Relaxed structures from a DFT study of an O vacancy near the interface of SiO2 on the polar faces of 4H-SiC (model 3)

They can include metastable forms and reference structures, such as a clean host or a free molecule. Learned potentials proposed many of the starting structures, and made any amorphous part.

A periodic cell (C182H16O123Si238, charge +2), relaxed in HSE06:
559
Lattice="10.6704 11.089 0 -11.524 11.089 0 -0.2774 0.1456 26.3739" pbc="T T T"
C 4.117 4.504 0.602
C 3.266 7.496 0.591
C 3.686 15.593 0.638
C 2.844 18.578 0.606
C -0.973 3.018 0.736
C -5.59 9.646 0.693
C 5.502 9.656 0.684
C -3.495 11.882 0.684
C 7.601 11.887 0.675
C -6.498 12.619 0.707
C 4.594 12.622 0.715
C -1.398 14.106 0.742
C -4.39 14.861 0.678
C 6.693 14.858 0.691
C 0.034 0.058 0.755
C 1.953 2.187 0.752
C 1.149 5.225 0.75
C -1.808 5.972 0.796
C -4.792 6.713 0.779
C 6.308 6.718 0.763
C 0.328 8.177 0.8
C -2.588 8.985 0.822
C 8.507 8.985 0.823
C -8.689 10.416 0.84
C 2.404 10.418 0.837
C -0.395 11.148 0.758
C 1.526 13.278 0.761
C 0.723 16.315 0.764
C -2.231 17.062 0.802
C -0.097 19.265 0.804
Si -7.814 13.845 1.239
Si 0.722 3.501 1.344
Si -2.257 4.247 1.326
Si 2.859 5.746 1.267
Si -6.09 7.944 1.319
Si 5.008 7.949 1.304
Si -6.914 10.888 1.29
Si 4.178 10.893 1.292
Si -1.757 12.359 1.287
Si 9.342 12.359 1.283
Si -4.791 13.122 1.316
Si 6.302 13.121 1.322
Si 3.28 13.845 1.257
Si -2.678 15.337 1.331
Si -5.678 16.077 1.305
Si 5.414 16.077 1.326
Si 2.43 16.837 1.29
Si -0.112 6.459 1.373
Si -3.074 7.209 1.356
Si 2.021 8.667 1.381
Si -0.873 9.45 1.416
Si -3.925 10.186 1.379
Si 7.173 10.19 1.372
Si 0.295 14.592 1.352
Si -0.536 17.55 1.382
Si -3.498 18.298 1.357
Si 1.598 19.754 1.386
Si -1.298 20.539 1.416
Si -9.901 11.638 1.629
Si 1.193 11.64 1.631
C 0.744 3.5 3.233
C -2.248 4.238 3.219
C 2.882 5.733 3.176
C -3.085 7.218 3.239
C -6.092 7.943 3.212
C 5.006 7.944 3.198
C -3.934 10.164 3.248
C 7.163 10.165 3.242
C -6.932 10.889 3.204
C 4.164 10.89 3.203
C -1.798 12.367 3.208
C 9.299 12.366 3.204
C -4.799 13.114 3.204
C 6.296 13.112 3.207
C -7.804 13.853 3.166
C 3.291 13.852 3.179
C 0.317 14.59 3.242
C -2.673 15.328 3.223
C -5.668 16.071 3.195
C 5.427 16.071 3.21
C 2.453 16.823 3.195
C -3.511 18.307 3.238
C -0.102 6.46 3.254
C 2.036 8.668 3.264
C -0.924 9.428 3.29
C -0.528 17.551 3.263
C 1.61 19.757 3.271
C -1.35 20.517 3.291
C -9.912 11.634 3.418
C 1.184 11.634 3.42
Si 2.456 4.002 3.826
Si -3.525 5.476 3.841
Si 4.581 6.217 3.828
Si 6.72 8.434 3.848
Si -5.227 11.389 3.85
Si 5.871 11.388 3.848
Si -3.089 13.6 3.84
Si 8.009 13.599 3.838
Si -6.091 14.347 3.819
Si 5.006 14.345 3.827
Si 2.027 15.093 3.838
Si -3.951 16.565 3.84
Si 4.152 17.307 3.843
Si 0.308 1.794 3.908
Si -0.536 4.736 3.859
Si 1.607 6.944 3.868
Si -1.375 7.697 3.88
Si -4.378 8.434 3.854
Si -7.358 9.172 3.868
Si 3.74 9.17 3.86
Si 0.764 9.887 3.947
Si -2.222 10.654 3.877
Si 8.877 10.654 3.875
Si -8.182 12.139 3.887
Si 2.914 12.138 3.89
Si -0.12 12.884 3.912
Si -0.963 15.827 3.867
Si 1.179 18.036 3.881
Si -1.801 18.787 3.885
Si 0.338 20.977 3.95
C 2.461 3.998 5.73
C -3.522 5.473 5.736
C 4.586 6.215 5.725
C -4.378 8.428 5.747
C 6.721 8.427 5.741
C -5.226 11.383 5.743
C 5.874 11.381 5.74
C -3.089 13.601 5.739
C 8.009 13.599 5.736
C -6.083 14.344 5.72
C 5.014 14.343 5.724
C 2.033 15.089 5.741
C -3.947 16.563 5.737
C 4.157 17.305 5.738
C 0.319 1.786 5.787
C -0.527 4.736 5.752
C 1.61 6.947 5.758
C -1.38 7.693 5.769
C -7.36 9.173 5.763
C 3.739 9.171 5.754
C 0.759 9.899 5.818
C -2.231 10.648 5.768
C 8.868 10.646 5.766
C -8.196 12.133 5.773
C 2.901 12.133 5.775
C -0.109 12.877 5.791
C -0.953 15.828 5.761
C 1.183 18.04 5.772
C -1.805 18.783 5.775
C 0.333 20.989 5.823
Si -4.802 13.11 6.35
Si 6.297 13.108 6.347
Si -5.659 16.071 6.345
Si 5.438 16.07 6.348
Si 0.757 3.511 6.38
Si -2.234 4.24 6.352
Si 2.887 5.717 6.367
Si -0.097 6.461 6.379
Si -3.092 7.197 6.363
Si -6.085 7.936 6.373
Si 5.014 7.933 6.364
Si 2.041 8.664 6.399
Si -0.956 9.412 6.405
Si -3.944 10.149 6.369
Si 7.157 10.146 6.366
Si -6.927 10.893 6.384
Si 4.173 10.891 6.376
Si -9.913 11.641 6.404
Si 1.183 11.64 6.399
Si -1.814 12.374 6.381
Si 9.286 12.371 6.381
Si -7.783 13.861 6.366
Si 3.314 13.861 6.368
Si 0.329 14.602 6.386
Si -2.661 15.331 6.358
Si 2.459 16.809 6.38
Si -0.523 17.553 6.392
Si -3.517 18.288 6.366
Si 1.613 19.758 6.414
Si -1.381 20.503 6.413
C -2.225 4.242 8.235
C -3.086 7.196 8.245
C -4.801 13.103 8.237
C 6.295 13.102 8.231
C -7.788 13.856 8.249
C -2.65 15.332 8.244
C -5.659 16.07 8.234
C 5.435 16.068 8.236
C 0.763 3.508 8.27
C 2.885 5.717 8.258
C -0.09 6.468 8.269
C -6.088 7.93 8.263
C 5.013 7.927 8.253
C 2.037 8.666 8.286
C -0.955 9.413 8.295
C -3.942 10.14 8.259
C 7.16 10.135 8.255
C -6.934 10.888 8.268
C 4.167 10.886 8.258
C -9.917 11.639 8.3
C 1.178 11.638 8.296
C -1.808 12.368 8.259
C 9.292 12.364 8.257
C 3.307 13.857 8.252
C 0.335 14.599 8.28
C 2.455 16.809 8.273
C -0.514 17.56 8.286
C -3.508 18.287 8.251
C 1.61 19.761 8.305
C -1.377 20.504 8.305
Si -4.367 14.838 8.832
Si 6.731 14.836 8.828
Si 2.043 2.278 8.914
Si -0.948 2.997 8.867
Si 4.155 4.483 8.879
Si 1.182 5.232 8.9
Si -1.798 5.972 8.868
Si -4.79 6.706 8.861
Si 6.31 6.707 8.86
Si 3.31 7.429 8.905
Si 0.33 8.187 8.924
Si -2.66 8.907 8.904
Si 5.449 9.65 8.872
Si -5.653 9.654 8.882
Si -8.638 10.399 8.919
Si 2.463 10.391 8.892
Si -0.54 11.141 8.912
Si 10.565 11.142 8.928
Si -3.513 11.868 8.862
Si 7.585 11.865 8.855
Si -6.519 12.621 8.87
Si 4.579 12.619 8.861
Si 1.615 13.368 8.909
Si -1.375 14.088 8.875
Si 3.727 15.574 8.883
Si 0.755 16.323 8.916
Si -2.223 17.065 8.879
Si 2.88 18.524 8.923
Si -0.095 19.282 8.947
Si -3.078 19.999 8.915
C -0.946 2.985 10.748
C -3.934 3.748 10.693
C -4.783 6.706 10.739
C -3.512 11.855 10.745
C 7.58 11.851 10.728
C 4.568 12.616 10.749
C -4.359 14.839 10.698
C -5.204 17.798 10.74
C 1.178 5.235 10.799
C -1.78 5.975 10.754
C 3.303 7.421 10.815
C 0.335 8.2 10.843
C -2.654 8.892 10.813
C -5.654 9.645 10.769
C 5.447 9.641 10.759
C -8.64 10.401 10.817
C 2.463 10.389 10.784
C -11.636 11.149 10.841
C -0.549 11.143 10.823
C -6.525 12.618 10.756
C -9.475 13.372 10.824
C 1.619 13.367 10.826
C -1.368 14.076 10.766
C -7.376 15.571 10.773
C 3.717 15.572 10.78
C 0.751 16.321 10.826
C -2.203 17.067 10.765
C 2.872 18.517 10.837
C -3.065 19.987 10.83
C -0.088 19.294 10.871
Si -2.213 4.239 11.297
Si -5.222 4.977 11.294
Si -4.8 13.107 11.279
Si 6.3 13.103 11.267
Si -2.644 15.334 11.304
Si -5.65 16.071 11.295
Si 0.741 3.511 11.4
Si -0.087 6.468 11.439
Si -3.079 7.146 11.417
Si -6.072 7.914 11.384
Si 5.024 7.912 11.375
Si -3.943 10.131 11.377
Si 7.159 10.133 11.373
Si -6.924 10.887 11.391
Si 4.177 10.879 11.363
Si -9.917 11.646 11.437
Si 1.181 11.622 11.374
Si -1.848 12.379 11.426
Si 9.243 12.377 11.419
Si 3.338 13.863 11.45
Si 0.319 14.597 11.412
Si -3.5 18.243 11.426
Si 2.873 5.692 11.455
Si -9.046 8.694 11.497
Si 2.053 8.68 11.451
Si -0.966 9.418 11.464
Si -7.76 13.862 11.461
Si 2.449 16.789 11.472
Si -0.514 17.566 11.46
Si -1.374 20.524 11.512
C -2.185 4.251 13.123
C -4.797 13.084 13.091
C 6.292 13.08 13.078
C -2.611 15.343 13.129
C -5.668 16.078 13.114
C 5.428 16.068 13.111
C 7.141 10.107 13.249
C 0.714 3.521 13.282
C -3.076 7.094 13.344
C -6.065 7.88 13.26
C 5.025 7.881 13.254
C -3.952 10.109 13.254
C -6.9 10.882 13.278
C 4.195 10.87 13.256
C 1.182 11.626 13.253
C -9.916 11.682 13.322
C 9.187 12.39 13.349
C 0.299 14.596 13.339
C 2.866 5.672 13.414
C -0.063 6.483 13.358
C -9.012 8.722 13.441
C 2.083 8.704 13.393
C -0.975 9.435 13.408
C -1.882 12.398 13.414
C -7.722 13.87 13.442
C 3.369 13.861 13.449
C 2.444 16.769 13.443
C -0.486 17.574 13.383
C -3.496 18.194 13.354
C -1.369 20.55 13.478
Si 5.902 11.418 13.749
Si 0.241 1.802 13.838
Si -2.809 2.651 13.841
Si 4.628 6.139 13.847
Si -4.352 8.346 13.828
Si 6.741 8.351 13.823
Si -5.194 11.421 13.77
Si 2.939 12.09 13.833
Si -0.13 12.854 13.768
Si -0.578 4.759 13.876
Si -3.56 5.257 13.861
Si 0.756 9.912 13.934
Si -8.161 12.113 13.914
Si -3.246 13.757 13.865
Si -5.874 14.391 13.875
Si 5.235 14.384 13.875
Si -1.014 15.857 13.879
Si -3.989 16.36 13.865
Si 4.218 17.229 13.857
Si 2.395 3.913 14.022
Si 1.647 6.98 13.997
Si -1.393 7.664 13.978
Si -7.234 9.161 13.965
Si 3.853 9.154 13.951
Si -2.321 10.645 13.987
Si 8.776 10.664 13.989
Si 1.996 15.021 14.041
Si 1.22 18.089 14.043
Si -1.812 18.775 14.007
Si -10.291 10 14.068
C -3.928 3.723 15.086
C -4.363 14.831 15.095
O 0.086 1.907 15.449
O 6.709 8.256 15.45
O -5.041 11.643 15.385
O 5.982 11.635 15.37
O -0.867 4.865 15.514
O -6.233 5.928 15.469
O 4.818 5.954 15.466
H -1.395 7.674 15.461
O -4.368 8.251 15.453
O -8.099 11.933 15.536
O 2.803 11.885 15.474
O 0.151 12.718 15.477
O -1.301 15.902 15.517
H -1.832 18.733 15.49
O 1.765 7.215 15.634
O -6.849 9.129 15.596
O 4.215 9.141 15.591
O 0.798 10.154 15.642
O -2.606 10.669 15.629
O 8.434 10.693 15.622
O 2.065 3.658 15.659
O -10.093 10.26 15.711
O 1.686 14.784 15.735
O 1.305 18.261 15.689
Si 1.353 11.585 16.068
H -3.92 3.718 16.171
H -4.37 14.83 16.18
Si -3.962 11.09 16.448
Si 7.083 11.107 16.428
Si 1.028 2.676 16.505
Si -5.52 8.736 16.48
Si 5.554 8.739 16.464
Si -9.134 11.272 16.586
Si 0.731 13.837 16.642
Si -0.564 4.922 17.097
Si -6.361 6.047 17.062
Si 4.692 6.062 17.058
Si -1.015 15.98 17.094
Si 1.852 6.817 17.189
Si 1.441 17.833 17.241
O -4.769 9.938 17.269
O 6.276 9.954 17.261
O -9.818 12.56 17.32
O 7.426 12.3 17.441
O 1.343 12.503 17.434
O 0.052 3.486 17.51
O 0.572 5.96 17.514
O 3.158 5.954 17.512
O -5.835 7.518 17.495
O 5.219 7.54 17.493
O -3.569 12.265 17.468
O -0.48 14.462 17.459
O 0.233 16.849 17.532
O 2.779 16.988 17.496
O -8.395 10.545 17.809
O -6.053 15.949 17.773
O 5.081 15.925 17.789
O -1.76 5.498 18.037
O -2.183 16.602 18.012
O 1.805 7.994 18.334
O 1.372 18.924 18.424
Si 7.171 12.743 18.946
Si -3.913 12.758 18.948
O -4.496 14.264 18.95
O 6.629 14.262 19.032
Si -5.81 15.179 19.168
Si 5.336 15.21 19.206
Si -1.484 6.291 19.446
O -0.588 7.678 19.416
Si -8.533 10.55 19.42
Si -1.895 17.366 19.447
O -1.017 18.736 19.432
O -7.063 14.258 19.601
Si 0.903 8.22 19.665
O -4.983 11.781 19.679
O 6.071 11.785 19.684
O 8.569 12.609 19.743
O 4.072 14.28 19.675
Si 0.477 19.319 19.729
O -9.953 9.838 19.824
O 1.093 9.907 19.795
O -2.526 12.727 19.787
O -7.279 9.641 19.916
O -2.928 6.739 19.98
O 3.777 9.704 20.014
Si 2.487 10.601 20.007
O -3.354 17.772 19.986
O -8.484 12.044 20.057
O 2.555 12.144 20.215
O -5.085 5.243 20.326
O -5.542 16.301 20.301
O -1.119 16.252 20.344
O -0.683 5.252 20.401
O -5.242 7.891 20.497
O 5.874 7.863 20.487
Si -7.689 13.281 20.743
Si -4.324 6.599 20.775
Si -4.747 17.619 20.769
Si 3.48 13.391 20.877
Si -6.334 8.962 21.035
O 1.438 7.743 21.116
Si 4.837 8.923 21.087
O 0.923 18.743 21.186
Si -5.25 11.708 21.288
Si 5.89 11.708 21.299
Si 8.671 12.733 21.346
Si -2.481 12.796 21.397
O -6.507 12.645 21.648
O -1.607 3.141 21.72
O -5.514 10.179 21.736
O 5.622 10.17 21.737
O 4.607 12.604 21.709
O -8.599 14.176 21.725
Si -0.741 4.484 21.824
O -2.106 14.287 21.84
Si -1.176 15.597 21.821
O 2.554 14.218 21.859
O -7.294 8.167 22.048
O 9.7 11.689 21.995
O -1.41 11.76 22.012
O -3.932 12.35 21.974
O 7.202 12.352 21.956
O 2.759 5.734 22.063
O 3.829 8.158 22.054
O 2.35 16.834 22.123
O -3.978 6.426 22.343
Si 2.476 7.3 22.304
O -4.425 17.456 22.344
Si 2.033 18.415 22.321
O 0.7 4.169 22.442
O 0.266 15.243 22.43
Si 2.299 4.273 22.614
Si 1.846 15.416 22.692
O -1.518 5.447 22.831
O -1.885 16.684 22.756
O 8.774 9.601 23.275
O -2.348 9.664 23.282
Si -2.878 6.009 23.441
Si -3.284 17.07 23.422
Si 9.506 11.035 23.457
Si -1.605 11.089 23.468
O 2.018 7.647 23.841
O 1.599 18.712 23.884
O -11.224 11.046 24.127
O -0.127 11.068 24.121
O 2.726 4.212 24.183
O -2.389 7.296 24.262
O 2.219 15.336 24.269
O -2.922 18.342 24.321
Si -3.019 8.745 24.436
O 8.574 11.891 24.447
Si -3.47 19.826 24.439
O -3.466 5.004 24.525
O 6.444 8.675 24.51
O -2.506 11.955 24.476
O -3.732 15.944 24.456
O -4.621 8.603 24.552
O 4.788 15.147 24.645
O -6.233 15.275 24.608
O 4.049 6.429 24.749
O -7.113 9.097 24.703
O 3.958 9.135 24.689
O -5.119 11.078 24.68
O 5.925 11.152 24.683
O -4.448 13.498 24.682
O 6.768 13.561 24.666
O 3.656 17.488 24.782
Si 3.918 4.844 25.111
Si -7.917 7.731 25.077
Si 3.162 7.759 25.063
Si -5.694 9.658 25.217
Si 5.377 9.709 25.208
Si -3.944 12.081 25.211
Si 7.159 12.104 25.198
Si -4.769 14.965 25.2
Si 6.289 14.975 25.219
Si 3.47 15.916 25.156
Si -10.7 11.489 25.58
Si 0.39 11.496 25.584
O 1.365 1.97 25.727
O 0.941 13.062 25.734
O -2.539 9.42 25.812
O 8.545 9.409 25.811
O -9.355 10.555 25.806
O 1.735 10.557 25.803
H -1.216 3.185 26.013
H 0.814 5.361 26.026
H 6.052 6.867 26.043
H -6.766 12.743 25.983
H 4.32 12.754 25.991
H -1.639 14.275 26.019
H 0.396 16.455 26.04
H -2.054 6.138 26.081
H -5.052 6.855 26.059
H 0.047 8.336 26.078
H -2.474 17.224 26.087
H -0.373 19.421 26.081
